Computed values

orthorhombic LiRh$_{3}$ in Imm2, orthorhombic, Fuchs–Sondheimer p = 0, no grain-boundary scattering, averaged over orientations
functional: r2SCAN + a Boltzmann size-effect model
remark: not checked against measurements; its bulk resistivity comes from a calculation that missed its lab check
resistivity of a 5 nm wide square wire at 295 K: 27.9 uOhm cm
resistivity of a 10 nm wide square wire at 295 K: 20.1 uOhm cm
resistivity of a 20 nm wide square wire at 295 K: 16.2 uOhm cm
resistivity of a 50 nm wide square wire at 295 K: 14.0 uOhm cm